Computed values

Crystal; Space group; Case; Method; Ionization potential (IP) [eV]
Ag2CuFeF7; C2/c; (11-1) surface, ending in Ag (out of Ag3Fe) over F and F, from the bulk band edges; r2SCAN+U; 6.59
(110) In4As3P surface; P-43m, no. 215; In2As2-terminated, with In2AsP beneath, from the bulk band edges; r2SCAN+rVV10; 5.16
(100) YCrO4F surface; C2/m, no. 12; O-terminated, with F and Cr beneath, from the bulk band edges; HSE06 hybrid DFT; 10.36
(10-14) Tl2Zr3OF12 surface; R-3m, no. 166; terminated by a half layer of F, with a half layer of F and F beneath, from the bulk band edges; r2SCAN meta-GGA; 7.88
hafnium disulfide (HfS2); P2_1/m, no. 11; (001) surface, S-terminated, with Hf beneath, from the bulk band edges; HSE06 hybrid DFT; 7.25
(20-1) MnTe2S6 surface; C2/m, no. 12; terminated by 2 S, with S beneath, from the bulk band edges; HSE06 hybrid DFT; 5.82
Ca2AlSbO6; P21/c; (010) surface, ending in 2 O over Ca, from the bulk band edges; HSE06 hybrid DFT; 7.95
(11-20) RbMg(CO3)F surface; P-62m, no. 189; MgF-terminated, with Mg2OF2 beneath, from the bulk band edges; r2SCAN meta-GGA; 6.01
(110) stannite-type copper zinc germanium sulfide surface; -; terminated by a half layer of Cu2S2, with ZnGeS2 beneath, from the bulk band edges; HSE06 hybrid DFT; 6.16
(001) Ca2AlMoO6 surface; P2_1/c, no. 14; Ca2O2-terminated, with 2 O beneath, from the bulk band edges; HSE06 hybrid DFT; 3.16
(100) Sr3ZnCoO6 surface; C2/c, no. 15; O-terminated, with Sr beneath, from the bulk band edges; r2SCAN+U; 5.40
AlF3; Pm-3m; (110) surface, ending in half a plane of F over AlF, from the bulk band edges; HSE06 hybrid DFT; 14.18
(101) Ba2GeSb4S10 surface; P4_2/mbc, no. 135; S-terminated, with a half layer of Ba, a half layer of S, a half layer of Ba, SbS, Sb and SbS beneath, from the bulk band edges; r2SCAN+rVV10; 4.79
(110) C12H16AgBF4N4O2 surface; P-4, no. 81; terminated by H (out of HF), with N, C, CH and H2N beneath, from the bulk band edges; r2SCAN+rVV10; 6.72
(10-11) SrGe7P12 surface; R-3, no. 148; Ge-terminated, with P beneath, from the bulk band edges; HSE06 hybrid DFT; 5.43
Cu2ZnSiSe3S; Cm; (001) surface, ending in half a plane of Cu over SeS, from the bulk band edges; r2SCAN meta-GGA; 4.76